DFT results

1. TiWZn4 (F-43m): r2SCAN meta-GGA volume 14.0 Å3/atom